With r2SCAN+rVV10 with independent particles and HSE06's gap, where absorption reaches 1 per μm, we obtain for CaGa2Si2O8 [P-1, No. 2] (gap: HSE06, wavelength: 589, thickness: 500) (remark: 0.57 eV above the gap) an absorption onset (α = 1 μm⁻¹) of 6.59 eV.
Calculations on GaAlN2 [P3m1] with r2SCAN+rVV10 with independent particles and HSE06's gap, where absorption reaches 1 per μm yield an absorption onset (α = 1 μm⁻¹) of 4.27 eV.
Calculations on CdBeTe2 [P-4m2, No. 115] with r2SCAN+rVV10 with independent particles and HSE06's gap, where absorption reaches 1 per μm (remark: by direct transitions alone, 0.20 eV above the indirect gap) yield an absorption onset (α = 1 μm⁻¹) of 2.55 eV.
With r2SCAN with independent particles and HSE06's gap, where absorption reaches 1 per μm, we obtain for Ba3MnTa2O9 (barium manganese tantalate) [P-3m1, No. 164] (remark: by direct transitions alone, 1.20 eV above the indirect gap) an absorption onset (α = 1 μm⁻¹) of 4.65 eV.
Calculations on BaAg2GeS4 [I-42m, No. 121] with r2SCAN with independent particles and HSE06's gap, where absorption reaches 1 per μm (remark: by direct transitions alone, 1.20 eV above the indirect gap) yield an absorption onset (α = 1 μm⁻¹) of 2.91 eV.
Calculations on monoclinic Cu2SiS3 [Cc] with r2SCAN with independent particles and HSE06's gap, where absorption reaches 1 per μm yield an absorption onset (α = 1 μm⁻¹) of 2.58 eV.
Calculations on KAlMo2O8 (potassium aluminum molybdate) [P-3m1, No. 164] with r2SCAN with independent particles and HSE06's gap, where absorption reaches 1 per μm yield an absorption onset (α = 1 μm⁻¹) of 5.71 eV.
With r2SCAN with independent particles and HSE06's gap, where absorption reaches 1 per μm, we obtain for spinel zinc indate (gap: HSE06, wavelength: 589, thickness: 500) (remark: 0.50 eV above the gap) an absorption onset (α = 1 μm⁻¹) of 3.59 eV.
Calculations on orthorhombic BaZn2As2 with r2SCAN with independent particles and HSE06's gap, where absorption reaches 1 per μm (remark: 0.73 eV above the gap) yield an absorption onset (α = 1 μm⁻¹) of 1.45 eV.
Calculations on Mg2VO3 [P-3m1] with r2SCAN+U with independent particles and r2SCAN+U's gap, where absorption reaches 1 per μm (remark: by direct transitions alone, 0.93 eV above the indirect gap) yield an absorption onset (α = 1 μm⁻¹) of 3.38 eV.
With r2SCAN with independent particles and HSE06's gap, where absorption reaches 1 per μm, we obtain for MgSnP2 [I-42d, No. 122] (gap: HSE06, wavelength: 589, thickness: 500) an absorption onset (α = 1 μm⁻¹) of 2.35 eV.
Calculations on perovskite calcium titanate [Pnma, No. 62] with r2SCAN with independent particles and HSE06's gap, where absorption reaches 1 per μm yield an absorption onset (α = 1 μm⁻¹) of 3.97 eV.